Calculated properties

With r2SCAN+D4, we obtain for a neutral nitrogen vacancy (next to 1 Al and 3 Ga) in hexagonal Ga2AlN2P (space group No. 186) (relative to the pure elements, supercell of 36 atoms) a formation energy E_f of 4.18 eV. With LDA, we obtain for the (100) surface of Co3Ni (space group Pmmn) (11.9 Å film) a mean density of states in a window of roughly ±0.2 eV centred on E_F of 0.932 states/eV per atom, a spin polarization near the Fermi level of -60.58 % and a largest atomic spin magnetic moment of 1.675 Bohr magnetons. Calculations on the (110) cubic VCrFeSi surface (space group No. 216) (d_slab = 4.0 Å) with GGA-PBEsol (remark: doubtful) yield a surface energy per unit area of 2.62 J m⁻². With GGA-PBEsol, we obtain for the (110) tetragonal MnFeGa surface (space group No. 107) (d_slab = 3.7 Å) a net magnetization of 1.80 Bohr magnetons per atom.